Calculated properties

1. EuPtSn2Si (I4mm): HSE06 hybrid DFT (remark: without LO-TO splitting) highest-frequency Γ mode without LO–TO splitting 367 cm-1
2. Cd2SiO4 (C2/m): HSE06 hybrid DFT computed lowest direct bandgap 2.442 eV